Q: What does WC give for RhSn₄(001) surface [I4₁/acd, No. 142] (11.6 Å thick film)?
A: The density of states within about 0.2 eV of the Fermi level is 0.454 states/eV per atom.

Task: estimate the r²SCAN result for V₂WMo₂(101̄1) surface [R3̄m, No. 166] (10.8 Å thick film).
Answer: density of states within about 0.2 eV of the Fermi level 0.796 states/eV per atom